With TPSSh, we obtain for monoclinic Ga2Al2B2AsP5 (space group C2, No. 5) (remark: doubtful: it includes the strain energy of another functional's geometry) an enthalpy of mixing ΔH_mix from the Imm2 end members GaAlBP3 and GaAlBAs3 of 12.07 meV/atom.
Calculations on monoclinic Ga2Al2B2As5P (space group C2, No. 5) with vdW-DF2 (remark: doubtful: it includes the strain energy of another functional's geometry) yield an enthalpy of mixing ΔH_mix from the Imm2 end members GaAlBP3 and GaAlBAs3 of 12.91 meV/atom.